B2GP-PLYP-D3(BJ)//ωB97X-D3(BJ) gives the gas-phase dissociative electron attachment e⁻ + SiMeCl3 → SiMeCl2 + Cl⁻ (remark: not checked against measurements) a reaction threshold energy from thermochemistry at 0 K of 1.22 eV.